MgMnAu<sub>14</sub> (P4/mmm), neutral Mg<sub>Au</sub> (site 3 of 5), pure-element reservoirs, 32-atom supercell
functional: r2SCAN
formation energy: -1.57 eV

Cu4In3AlO8 (C2/m), neutral Cu vacancy (2-fold site), 32-atom cell, from the pure elements
functional: r2SCAN
formation energy: 1.28 eV

Sc<sub>4</sub>Hf<sub>3</sub>ZrN<sub>8</sub> (R-3m), neutral V<sub>Hf</sub>, pure-element reservoirs, 32-atom supercell
functional: PBEsol
formation energy: 4.71 eV

In3GaP3As (P3m1), neutral P vacancy (next to 4 In), 32-atom cell, from the pure elements
functional: HSE06
remark: doubtful: it includes the strain energy of another functional's geometry
formation energy: 2.69 eV

CoCNO<sub>2</sub>H<sub>5</sub>Cl<sub>2</sub> (C2/c), neutral V<sub>N</sub>, pure-element reservoirs, 48-atom supercell
functional: HSE06
remark: doubtful: it includes the strain energy of another functional's geometry
formation energy: 4.41 eV

Mg<sub>2</sub>BiN (R-3m), neutral Mg<sub>Bi</sub>, pure-element reservoirs, 28-atom supercell
functional: SevenNet-0 (machine-learned potential)
formation energy: -0.56 eV

NbMn<sub>8</sub>Ru<sub>3</sub> (P3m1), neutral Ru<sub>Mn</sub> (site 2 of 4), pure-element reservoirs, 36-atom supercell
functional: AM05
remark: doubtful: it includes the strain energy of another functional's geometry
formation energy: 0.53 eV

Ti<sub>3</sub>TaRu<sub>2</sub> (P4/mmm), neutral Ru<sub>Ti</sub> (8-fold site), pure-element reservoirs, 24-atom supercell
functional: r2SCAN+SOC
formation energy: 2.89 eV

YBiO2I2 (P4mm), neutral I vacancy (next to 1 Bi, 8 I, 4 O and 4 Y), 24-atom cell, from the pure elements
functional: LDA
formation energy: 4.34 eV

Y<sub>4</sub>BiAsTe<sub>2</sub> (P2/m), neutral V<sub>As</sub>, pure-element reservoirs, 32-atom supercell
functional: PBEsol
formation energy: 4.19 eV

Pd<sub>5</sub>CuAl<sub>6</sub> (P2/m), neutral H<sub>i</sub>, pure-element reservoirs, 24-atom supercell
functional: PBEsol
formation energy: 0.76 eV

CoCuAl (P3m1), neutral V<sub>Cu</sub>, pure-element reservoirs, 27-atom supercell
functional: BLYP
remark: doubtful: it includes the strain energy of another functional's geometry
formation energy: 0.68 eV

Ba<sub>2</sub>PdSe (R-3m), neutral V<sub>Ba</sub>, pure-element reservoirs, 28-atom supercell
functional: AM05
remark: doubtful: it includes the strain energy of another functional's geometry
formation energy: 4.72 eV

Ti4Mo (P-1), neutral Ti-on-Mo antisite, 30-atom cell, Ti-rich
functional: PBEsol
formation energy: 0.14 eV

Mg<sub>3</sub>Rh<sub>2</sub>NiIn<sub>3</sub> (P-62m), neutral Mg<sub>Rh</sub>, pure-element reservoirs, 27-atom supercell
functional: PBEsol
formation energy: 0.97 eV

MnSnSb<sub>2</sub>O<sub>8</sub> (Cmmm), neutral V<sub>O</sub> (next to 1 Mn, 1 Sb and 1 Sn), pure-element reservoirs, 24-atom supercell
functional: PBEsol
remark: not the ground state
formation energy: 3.09 eV